First-principles data

* GdFeO3-type BiMnO3: r2SCAN+U n(Bi 6s) per atom summed over filled states 1.8, DOS-weighted average of E − E_VBM over occupied Bi 6s states -9.13 eV, n(Bi 6p) per atom summed over filled states 1.3, DOS-weighted average of E − E_VBM over occupied Bi 6p states -4.73 eV, n(Mn 3d) per atom summed over filled states 4.9, DOS-weighted average of E − E_VBM over occupied Mn 3d states -4.08 eV
* triclinic Pd4PtAu5 in P-1: r2SCAN n(Pd 4d) per atom summed over filled states 9.4, DOS-weighted average of E − EF over occupied Pd 4d states -2.09 eV, n(Pt 5d) per atom summed over filled states 9.1, DOS-weighted average of E − EF over occupied Pt 5d states -2.48 eV, n(Au 5d) per atom summed over filled states 9.7, DOS-weighted average of E − EF over occupied Au 5d states -4.02 eV
* tetragonal La2MnIr4P3 in P-4m2: r2SCAN n(La 5d) per atom summed over filled states 2.3, DOS-weighted average of E − EF over occupied La 5d states -3.33 eV, n(La 4f) per atom summed over filled states 0.2, DOS-weighted average of E − EF over occupied La 4f states -2.38 eV, n(Mn 3d) per atom summed over filled states 5.6, DOS-weighted average of E − EF over occupied Mn 3d states -3.07 eV
* triclinic Na2NiVS4 in P-1: r2SCAN n(Ni 3d) per atom summed over filled states 8.6, DOS-weighted average of E − E_VBM over occupied Ni 3d states -2.27 eV, n(V 3d) per atom summed over filled states 3.8, DOS-weighted average of E − E_VBM over occupied V 3d states -3.15 eV, n(S 3p) per atom summed over filled states 4.7, DOS-weighted average of E − E_VBM over occupied S 3p states -3.33 eV
* monoclinic C10H8Cl2Fe in C2/c: r2SCAN+rVV10 n(Fe 3d) per atom summed over filled states 6.7, DOS-weighted average of E − E_VBM over occupied Fe 3d states -0.60 eV, n(C 2p) per atom summed over filled states 3.0, n(H 1s) per atom summed over filled states 0.7, DOS-weighted average of E − E_VBM over occupied H 1s states -7.04 eV, n(Cl 3p) per atom summed over filled states 5.1
* LaPdAuSn2 in I-4m2: r2SCAN n(Au 5d) per atom summed over filled states 9.6, DOS-weighted average of E − EF over occupied Au 5d states -5.16 eV, n(Sn 5s) per atom summed over filled states 1.4, DOS-weighted average of E − EF over occupied Sn 5s states -7.89 eV, n(Sn 5p) per atom summed over filled states 2.9, DOS-weighted average of E − EF over occupied Sn 5p states -3.10 eV
* orthorhombic Sc5TiZn6 in Cmmm: r2SCAN n(Sc 3d) per atom summed over filled states 2.2, DOS-weighted average of E − EF over occupied Sc 3d states -1.58 eV, n(Ti 3d) per atom summed over filled states 3.1, DOS-weighted average of E − EF over occupied Ti 3d states -1.20 eV, n(Zn 3d) per atom summed over filled states 9.9, DOS-weighted average of E − EF over occupied Zn 3d states -7.24 eV
* orthorhombic Fe3Cu in Cmmm: r2SCAN n(Fe 3d) per atom summed over filled states 6.8, DOS-weighted average of E − EF over occupied Fe 3d states -2.49 eV, n(Cu 3d) per atom summed over filled states 9.7, DOS-weighted average of E − EF over occupied Cu 3d states -3.27 eV
* orthorhombic Y3Ge2Se in Immm: r2SCAN n(Se 4p) per atom summed over filled states 4.6, DOS-weighted average of E − EF over occupied Se 4p states -3.81 eV
* rhombohedral Mg3HfNi8 in R3m: r2SCAN n(Hf 5d) per atom summed over filled states 3.4, DOS-weighted average of E − EF over occupied Hf 5d states -2.75 eV, n(Ni 3d) per atom summed over filled states 8.9, DOS-weighted average of E − EF over occupied Ni 3d states -1.97 eV
* monoclinic Sr2SnVO6 in P21/c: r2SCAN+U n(O 2p) per atom summed over filled states 5.1, DOS-weighted average of E − E_VBM over occupied O 2p states -3.28 eV
* tetragonal Mg4Zn3In in P4/mmm: r2SCAN n(Zn 3d) per atom summed over filled states 10, DOS-weighted average of E − EF over occupied Zn 3d states -7.66 eV, n(In 5s) per atom summed over filled states 1.7, DOS-weighted average of E − EF over occupied In 5s states -5.95 eV, n(In 5p) per atom summed over filled states 3.7, DOS-weighted average of E − EF over occupied In 5p states -2.95 eV
* tetragonal LaNiRhAsP in P4/nmm: r2SCAN n(La 5d) per atom summed over filled states 2.3, n(La 4f) per atom summed over filled states 0.2, DOS-weighted average of E − EF over occupied La 4f states -2.27 eV, n(Ni 3d) per atom summed over filled states 8.8, DOS-weighted average of E − EF over occupied Ni 3d states -2.42 eV, n(Rh 4d) per atom summed over filled states 8.3
* TiV2Ga2 in P4/mbm: r2SCAN n(Ti 3d) per atom summed over filled states 2.8, DOS-weighted average of E − EF over occupied Ti 3d states -1.28 eV, n(V 3d) per atom summed over filled states 4.0, DOS-weighted average of E − EF over occupied V 3d states -1.39 eV, n(Ga 4s) per atom summed over filled states 1.1, DOS-weighted average of E − EF over occupied Ga 4s states -6.97 eV
* hexagonal Sc3PtIn3Sn2 in P-62m: r2SCAN n(Sc 3d) per atom summed over filled states 1.9, DOS-weighted average of E − EF over occupied Sc 3d states -2.01 eV, n(Pt 5d) per atom summed over filled states 9.0, DOS-weighted average of E − EF over occupied Pt 5d states -4.17 eV, n(In 5s) per atom summed over filled states 1.1, DOS-weighted average of E − EF over occupied In 5s states -6.75 eV
* monoclinic SrIn(PO4)2 in C2/m: r2SCAN n(In 5s) per atom summed over filled states 0.5, DOS-weighted average of E − EF over occupied In 5s states -6.32 eV, n(In 5p) per atom summed over filled states 0.7, DOS-weighted average of E − EF over occupied In 5p states -4.71 eV, n(P 3p) per atom summed over filled states 1.0, DOS-weighted average of E − EF over occupied P 3p states -4.63 eV
* tetragonal La2RuAgN in P4/mmm: r2SCAN n(La 5d) per atom summed over filled states 2.0, DOS-weighted average of E − EF over occupied La 5d states -2.35 eV, n(La 4f) per atom summed over filled states 0.2, DOS-weighted average of E − EF over occupied La 4f states -2.17 eV, n(Ru 4d) per atom summed over filled states 6.9, DOS-weighted average of E − EF over occupied Ru 4d states -2.41 eV
* hexagonal KMn(CO3)F in P-6c2: r2SCAN+U n(O 2p) per atom summed over filled states 4.8, DOS-weighted average of E − E_VBM over occupied O 2p states -3.88 eV, n(F 2p) per atom summed over filled states 5.8, DOS-weighted average of E − E_VBM over occupied F 2p states -3.95 eV
* tetragonal VMo2Mn5B2 in P4/mbm: r2SCAN n(B 2p) per atom summed over filled states 2.7, DOS-weighted average of E − EF over occupied B 2p states -4.15 eV
* orthorhombic KBC4O8 in Cmcm: r2SCAN n(O 2p) per atom summed over filled states 4.7, DOS-weighted average of E − E_VBM over occupied O 2p states -3.63 eV
* orthorhombic PbIn2Cl4 in Pbam: r2SCAN+rVV10 n(Pb 6s) per atom summed over filled states 2.0, DOS-weighted average of E − E_VBM over occupied Pb 6s states -6.90 eV, n(Pb 6p) per atom summed over filled states 1.2, n(In 5s) per atom summed over filled states 1.9, DOS-weighted average of E − E_VBM over occupied In 5s states -2.40 eV, n(In 5p) per atom summed over filled states 0.8
* trigonal AgZn6Al3 in P-3m1: r2SCAN n(Ag 4d) per atom summed over filled states 9.9, DOS-weighted average of E − EF over occupied Ag 4d states -5.43 eV, n(Zn 3d) per atom summed over filled states 10, DOS-weighted average of E − EF over occupied Zn 3d states -7.90 eV, n(Al 3p) per atom summed over filled states 2.7, DOS-weighted average of E − EF over occupied Al 3p states -4.51 eV
* monoclinic PdAgGa3 in C2/m: r2SCAN n(Ga 4p) per atom summed over filled states 2.1, DOS-weighted average of E − EF over occupied Ga 4p states -4.01 eV
* orthorhombic Pr5Ni6In11 in Cmmm: r2SCAN n(In 5p) per atom summed over filled states 2.2, DOS-weighted average of E − EF over occupied In 5p states -2.94 eV